Computed values

compound & symmetry & case & theory & remark & γ_surf [J/m2] & observed \\
\hline
Ni2Cu3(10-11) surface & R-3m, No. 166 & 6.5 Å thin film & DFT (PBE) & - & 1.88 & - \\
silica (SiO2) & I-4, No. 82 & (110) face, 6.3 Å thin film & DFT (PBE) & - & 1.58 & SiO2 (amorphous): mean surface energy = 0.26 J/m² (296 K, total surface energy (enthalpy), heat of solution) \\
HfTa2C3(001) surface & I4/mmm, No. 139 & 20.2 Å thin film & MACE-MPA-0 (machine-learned potential) & - & 2.10 & - \\
TiHfCN(11-20) surface & R3m, No. 160 & 4.7 Å thin film & DFT (PBE) & doubtful: it includes the strain energy of another functional's geometry & 3.35 & - \\
chromium nitride (CrN) & P-6m2, No. 187 & (11-20) face, 4.0 Å thin film & PET-OMat-S (machine-learned potential) & - & 2.54 & - \\
zirconium titanate (ZrTiO4) & Pmc2_1, No. 26 & (110) face, 3.6 Å thin film & rigid-ion Morse (force field) & - & 0.76 & - \\
TaWC2(010) surface & C2/m, No. 12 & 7.8 Å thin film & DFT (PBEsol) & - & 3.15 & - \\
Ag3Cd(0001) surface & P6_3/mmc, No. 194 & 7.2 Å thin film & DFT (PBEsol) & - & 0.89 & - \\
RuNiAl3 & I4mm & (110) surface, 6.5 Å film & DFT (PBE) & - & 1.54 & - \\
In3PAsSb(100) surface & Imm2, No. 44 & 8.7 Å thin film & DFT (LDA) & doubtful: it includes the strain energy of another functional's geometry & 0.59 & - \\
L12 FeNi3 & Pm-3m & (111) surface, 6.0 Å film & DFT (PBE) & doubtful: it includes the strain energy of another functional's geometry & 2.01 & - \\
α-lithium aluminate(11-20) surface & R-3m, No. 166 & 5.6 Å thin film & rigid-ion Morse (force field) & - & 2.58 & - \\